We ran hybrid DFT (HSE06) on NbRh2Co [Ama2] (remark: doubtful: the cells may be in different spin or electronic states, so their differences needn't come from the stated change) and found that its volume is 13.4 Å³/atom.
When B7Bi3As2Sb2 [R3m] is calculated with PET-MAD-S 1.6 (machine-learned potential), the volume is 17.9 Å³/atom.